Simulation summary

At the r²SCAN+rVV10 level, the reaction Si-O + NH3 → Si-NH2 + H-O of one molecule with one Si-O bond in densified a-SiO2 (scission of a representative 1.61 Å bond, with 4 O around the attacked silicon and 2 Si subtending 148° at the leaving oxygen) (remark: not checked against measurements; the glass is a bond-switching model) shows a reactant complex energy with respect to the isolated molecule and the empty glass of -0.19 eV.
At the r²SCAN+rVV10 level, the band of the O-H stretch of hydrogen-bonded OH bonded to two Hf (the higher in wavenumber of 2 such; one mode per cell) at the reacting site after the step O-HfCl3* + H2O → O-HfCl2(OH)* + HCl (earlier: HfCl4 binds at O-H and loses Cl as HCl) on amorphous HfO2 with 6.7 OH/nm² (1.2 nm² surface cell) (remark: one small patch, and a learned potential made the glass; the product may have lower forms) shows a ⟨d⟩ of the stretching bonds of 0.973 angstrom, a Cartesian interatomic force constant along the bond of 44.2 eV/Å² and a H···O hydrogen-bond length of 2.05 angstrom.